First-principles data

With r2SCAN, we obtain for AuCa4Ir [#15] an absolute value of eQV_zz/h at the gold nucleus of 129 MHz and a highest pure quadrupole resonance frequency of gold of 67.0 MHz.
With r2SCAN, we obtain for IrLa8Rh5 [#82] an EFG Vzz (Ir) of -29.9 ×10²¹ V/m², an asymmetry parameter η of the Ir EFG tensor of 0.00, an absolute value of eQV_zz/h at the iridium nucleus of 590 MHz and a highest pure quadrupole resonance frequency of iridium of 295 MHz.
Calculations on the 193Ir Mössbauer spectrum of CoRhIrPt [P4mm] with r2SCAN yield a Mössbauer quadrupole splitting of iridium of 0.49 mm/s, an EFG Vzz (Ir) of 3.16 ×10²¹ V/m² and an asymmetry parameter η of the Ir EFG tensor of 0.00.
Calculations on the 197Au Mössbauer spectrum of YAuSn [P63mc] with r2SCAN yield a Mössbauer quadrupole splitting of gold of 0.41 mm/s, an EFG Vzz (Au) of 3.89 ×10²¹ V/m² and an asymmetry parameter η of the Au EFG tensor of 0.00.
Calculations on Al on Ge's site in MgGeN2 [Cm] (site 2a at 0.75 0 0.27, in equilibrium with the phases into which the crystal would decompose) with r²SCAN with HSE06 band edges (remark: further charges may be stable) yield a formation energy (EF = Eg/2) of 0.65 eV.
Calculations on CaCo2NSb [#63] with r²SCAN + SOC yield an anisotropy constant K of 0.60 MJ/m³ and a magnetic anisotropy energy (MAE) of 0.15 meV per magnetic atom.
Calculations on AgAlCd2O4 [#121] with r2SCAN yield a 1D u_rms(Ag) at 298 K of 0.193 angstrom, a 1D u_rms(Cd) at 298 K of 0.117 angstrom, a 1D u_rms(Al) at 298 K of 0.095 angstrom and a 1D u_rms(O) at 298 K of 0.115 angstrom.
Calculations on niobium on the zirconium site in barium zirconate [#140] (at the allowed chemical potentials that minimize its formation energy) with r²SCAN with HSE06 band edges (remark: further charges may be stable) yield a formation energy (EF = Eg/2) of -1.40 eV.
Calculations on nitrogen on the oxygen site in beta-niobium oxynitride (equilibrated with the crystal's decomposition phases) with r²SCAN with HSE06 band edges yield a defect formation energy ΔHD,q (q = 0, EF = EV) of 2.40 eV and a defect formation energy ΔHD,q (q = -1, EF = EV) of 3.23 eV.
Calculations on Cu on Mg's site in Li2Mg2(SO4)3 [Pbcn] (in the growth that favours it most) with r²SCAN with HSE06 band edges yield a defect formation energy ΔHD,q (q = +1, EF = EV) of -0.48 eV and a defect formation energy ΔHD,q (q = 0, EF = EV) of 0.51 eV.
Calculations on HfFe2Si2 [Pbcm] with r²SCAN + SOC yield a m_orb(Hf) for M ∥ c of 0.001 Bohr magnetons and an orbital moment μL of Hf for b-axis magnetisation of 0.002 Bohr magnetons.
With r²SCAN + SOC, we obtain for Fe4CoIr5 [Pmmm] an orbital moment μL of Co for b-axis magnetisation of 0.041 Bohr magnetons.
With r2SCAN, we obtain for GeMn3Ti2 [#194] a mean local plus induced spin moment per Mn atom of 2.24 Bohr magnetons.
With r2SCAN, we obtain for CaIrGaAl [C2/m] an absolute value of eQV_zz/h at the iridium nucleus of 269 MHz and a highest pure quadrupole resonance frequency of iridium of 136 MHz.
With r2SCAN, we obtain for MgSr3Zn3 [#63] an EFG Vzz (Mg) of 1.19 ×10²¹ V/m², an asymmetry parameter η of the Mg EFG tensor of 0.38, an absolute value of eQV_zz/h at the magnesium nucleus of 5.71 MHz and a highest pure quadrupole resonance frequency of magnesium of 1.67 MHz.
Calculations on Co2In4MgZr4 [#10] with r2SCAN yield an EFG Vzz (Mg) of -2.80 ×10²¹ V/m², an asymmetry parameter η of the Mg EFG tensor of 0.41, an absolute value of eQV_zz/h at the magnesium nucleus of 13.5 MHz, a highest pure quadrupole resonance frequency of magnesium of 3.92 MHz, an EFG Vzz (Co) of 7.64 ×10²¹ V/m² and an asymmetry parameter η of the Co EFG tensor of 0.51.
Calculations on Ir2La [#227] with r2SCAN yield an EFG Vzz (Ir) of -24.9 ×10²¹ V/m², an asymmetry parameter η of the Ir EFG tensor of 0.00, an absolute value of eQV_zz/h at the iridium nucleus of 492 MHz and a highest pure quadrupole resonance frequency of iridium of 246 MHz.
With r²SCAN+rVV10, we obtain for AlBa2MnS5 [#36] an AFM–PM transition temperature TN of 31 K, a mean-field estimate of the ordering temperature of 83 K, a ΘCW of 72 K and a highest magnon speed of 1.3 km/s.
Calculations on CrIrRhV [#47] with r2SCAN yield an absolute value of eQV_zz/h at the iridium nucleus of 206 MHz and a highest pure quadrupole resonance frequency of iridium of 103 MHz.
Calculations on silicon on the antimony site in F3OSb [#2] (2i, frac. coords. 0.03 0.03 0.21, atomic μ fixed by the host's decomposition phases) with r²SCAN+rVV10 with HSE06 band edges (remark: further charges may be stable) yield a formation energy (EF = Eg/2) of 1.74 eV.
Calculations on the oxygen self-interstitial in breyite (calcium metasilicate) with r²SCAN with HSE06 band edges yield a (2+/+) thermodynamic transition level above the valence band edge of 0.26 eV.
Calculations on Au2Ga2LaZn [#164] with r2SCAN yield an EFG Vzz (Au) of 7.21 ×10²¹ V/m² and an asymmetry parameter η of the Au EFG tensor of 0.00.
With r²SCAN + SOC, we obtain for Co5Fe2 [#12] an orbital moment μL of Fe for b-axis magnetisation of 0.052 Bohr magnetons and an orbital contribution to the Fe magnetic moment with spins oriented along [0.21 0 1] of 0.052 Bohr magnetons.
Calculations on a vanadium monovacancy in BaH2O10V2Zn3 [#166] with r²SCAN with HSE06 band edges (remark: By its imaginary polar vibration the perfect crystal would distort at 0 K, and these numbers are for the undistorted form) yield an unpaired electron count at charge +3 of 2.
Calculations on Ag2HgS3SeSn [#8] with r²SCAN+rVV10 yield a square root of the a-axis mean-square displacement of Sn at 298 K of 0.122 angstrom, a b-axis RMS displacement of Sn at 298 K of 0.121 angstrom, a u_rms,∥c(Sn, 298 K) of 0.127 angstrom, a square root of the a-axis mean-square displacement of Se at 298 K of 0.139 angstrom, a b-axis RMS displacement of Se at 298 K of 0.253 angstrom and a u_rms,∥c(Se, 298 K) of 0.157 angstrom.
With r²SCAN+rVV10 shifted to the HSE06 gap, we obtain for CuC5N2H5I [#2] a direct absorption coefficient at 589 nm of 11 per μm.
With HSE06 + SOC, we obtain for positive charge carriers (holes) in BiLuO3 [#161] a thermopower S with 1e+18 carriers/cm³ at 300 K of 756 μV/K, a thermopower S with 1e+19 carriers/cm³ at 300 K of 558 μV/K, a thermopower S with 1e+20 carriers/cm³ at 300 K of 360 μV/K and a thermopower S with 1e+21 carriers/cm³ at 300 K of 170 μV/K.
With r2SCAN, we obtain for amorphous Nb2Si2O9 on InGaSb2 (remark: a learned potential made the glass; this method failed its lab check) a gate dielectric density of 3.014 g/cm3 and an ε∞ of the gate dielectric of 2.962.
With r²SCAN+rVV10 shifted to the HSE06 gap, we obtain for NpPu3Rb4Te8 [#166] a long-wavelength limit of the optical refractive index n∞ of 2.45, a high-frequency dielectric constant of 6.00, a refractive index at 589 nm of 2.92, a birefringence Δn at long wavelengths of 0.284, an optical birefringence at 589 nm of 0.812 and a direct optical absorption onset E_onset at 1 μm⁻¹ of 1.86 eV.
Calculations on FeIrSe4 [P21/c] with r²SCAN + SOC yield an orbital contribution to the Fe magnetic moment with spins oriented along [−0.29 0 1] of 0.082 Bohr magnetons and an orbital moment μL of Fe for b-axis magnetisation of 0.067 Bohr magnetons.
With r²SCAN+rVV10 shifted to the HSE06 gap, we obtain for IrSI [Pmmn] a refractive index at 589 nm of 3.35.
With r2SCAN, we obtain for Cu2F8La [#5] an EFG Vzz (La) of -8.18 ×10²¹ V/m², an asymmetry parameter η of the La EFG tensor of 0.54, an absolute value of eQV_zz/h at the lanthanum nucleus of 40.7 MHz, a highest pure quadrupole resonance frequency of lanthanum of 8.46 MHz, an EFG Vzz (Cu) of 7.65 ×10²¹ V/m² and an asymmetry parameter η of the Cu EFG tensor of 0.13.